Simulation summary

## HfVW2O10 (space group Cm)
DFT (r2SCAN) results
remark: doubtful: the cell and its end members may not have kept one structure
VWO5–HfWO5 mixing energy (Cm endmembers as reference): 12.40 meV/atom